Calculated properties

ωB97M-V//ωB97X-D3(BJ) predicts that the gas-phase dissociation Mo(NtBu)(NH2) → Mo(NtBu) + NH2 (remark: not checked against measurements; a ground state's spin is unsure) has a bond dissociation energy at 0 K of 3.97 eV.